First-principles data

Calculations on the neutral V_Sn defect (4-fold site) in rhombohedral Sn2SiC (space group R3m, #160) (28 atoms per supercell) with PBE yield a near-Fermi-level density of states (DOS, window half-width ≈ 0.4 eV) of 0.194 states/eV per atom.